{"formula": "Zn5SSe2Te2", "sg": "R3m", "case": "(11-20) surface, 8.3 Å film", "xc": "DFT (PBE)", "mean distance to the nearest neighbour [Å]": 2.441, "distance between the film's outermost nuclei [Å]": 7.125, "shortest distance between two atoms [Å]": 2.286}
{"formula": "FeB-type zirconium monosilicide", "case": "(001) slab, 10.6 Å thin film", "xc": "DFT (PBEsol)", "mean distance to the nearest neighbour [Å]": 2.562, "distance between the film's outermost nuclei [Å]": 9.463, "shortest distance between two atoms [Å]": 2.412}
{"formula": "As2 Mg1 Sn1", "sg": "No. 160", "case": "(11-20) slab, 6.5 Å thin film", "xc": "DFT (PBE)", "mean distance to the nearest neighbour [Å]": 2.579, "distance between the film's outermost nuclei [Å]": 4.998, "shortest distance between two atoms [Å]": 2.520}
{"formula": "Ni5 Pt1", "sg": "No. 12", "case": "(100) slab, 12.2 Å thin film", "xc": "DFT (PBEsol)", "mean distance to the nearest neighbour [Å]": 2.466, "distance between the film's outermost nuclei [Å]": 10.28, "shortest distance between two atoms [Å]": 2.422}
{"formula": "Pt1 Se1 Te1", "sg": "No. 156", "case": "(11-20) slab, 9.8 Å thin film", "xc": "DFT (PBEsol)", "mean distance to the nearest neighbour [Å]": 2.497, "distance between the film's outermost nuclei [Å]": 7.502, "shortest distance between two atoms [Å]": 2.431}
{"formula": "L12 LuGa3", "case": "(111) slab, 4.8 Å thin film", "xc": "DFT (r2SCAN)", "mean distance to the nearest neighbour [Å]": 2.663, "distance between the film's outermost nuclei [Å]": 2.563, "shortest distance between two atoms [Å]": 2.610}
{"formula": "Pb4 S3 Se1", "sg": "No. 166", "case": "(11-20) slab, 10.5 Å thin film", "xc": "DFT (PBEsol)", "mean distance to the nearest neighbour [Å]": 2.839, "distance between the film's outermost nuclei [Å]": 8.507, "shortest distance between two atoms [Å]": 2.772}
{"formula": "I2 Li4 O1", "sg": "No. 139", "case": "two-dimensional (2D) nanosheet, 1 layer thick", "xc": "PBE+D3(BJ)", "mean distance to the nearest neighbour [Å]": 2.180, "height between the outermost atoms [Å]": 4.780, "lattice constant a [Å]": 3.985}